1. single titanium adatom at the B-type step edge, with its triangular microfacet, on silver (111): PBEsol (remark: the same calculation in r2SCAN+rVV10 missed its lab check on barriers; the adatom is metastable, as it's lower once it enters or rearranges the surface) terrace migration energy for hopping, upper terrace 0.015 eV, E_a for hopping along the step foot 0.276 eV, E_a for step descent by hopping (initial state at the upper step edge) 0.709 eV, saddle-point energy for hopping down the step relative to the terrace-diffusion saddle point 0.695 eV, step-down diffusion barrier via atomic exchange, relative to the upper-edge site 0.036 eV, E_ES (exchange), descent saddle relative to terrace saddle 0.021 eV